Computed values

the first intermediate in the aqueous cleavage of the Ge-O bond of Ge(OGeH3)2(OH)-OGeH3 (a cluster model of GeO2) by H3PO4 (3 further explicit waters, etchant at 1 mol/L, associative path; at this point: adduct) was studied in B3LYP-D4/C-PCM, where its Ge–O distance to the leaving group equals 1.818 Å.

Within DFT-r2SCAN, the pair of substitutional Ge on the Si site and off-centre substitutional O on the Ni site in NiSi (Pnma) (MnP structure, 96-atom host supercell) is found to have a d(Ge–O) in the lowest-energy structure found of 2.95 Å.

intermediate 1 in the scission of the Ge-O bond of GeO<sub>2</sub> (cluster model Ge(OH)<sub>3</sub>-OGe(OH)<sub>3</sub>) by HF in an aqueous medium (6 further explicit waters, etchant at 1 mol/L, associative path; at this point: adduct) was studied in B3LYP-D4/C-PCM, where its Ge–O distance to the leaving group equals 1.881 Å, its length of the new Ge-F bond equals 1.867 Å and its entering group–reaction centre–leaving group bond angle equals 178 deg.

the first transition state in the aqueous cleavage of the Ge-O bond of Ge(OGeH3)2(OH)-OGeH3 (a cluster model of GeO2) by acid hydrolysis with H3O⁺ (3 further explicit waters, etchant at 1 mol/L, associative path; at this point: Ge-O forms and H transfer) was studied in B3LYP-D4/C-PCM, where its Ge–O distance to the leaving group equals 1.855 Å, its magnitude of the unstable-mode frequency equals 329 cm-1, its germanium–oxygen separation along the forming bond equals 2.363 Å and its angle between the incoming and leaving groups at the reaction center equals 178 deg.

the reaction intermediate for Ge–O bond cleavage by F⁻ in GeH(SiH<sub>3</sub>)<sub>2</sub>-OH (SiGe cluster model) in aqueous solution (3 further explicit waters, etchant at 1 mol/L, associative path; at this point: adduct) was studied in B3LYP-D4/C-PCM, where its Ge–O distance to the leaving group equals 1.922 Å, its length of the new Ge-F bond equals 2.348 Å and its entering group–reaction centre–leaving group bond angle equals 175 deg.